HISS+SOC predicts that BePb4S3Se2 (I4/mmm) has a computed lowest direct band-gap energy E_dir of 1.430 eV.
AM05 gives CsLaSTe (#160) (biaxially strained by -1.2% in the (0001) plane) a computed lowest direct band-gap energy E_dir of 2.003 eV.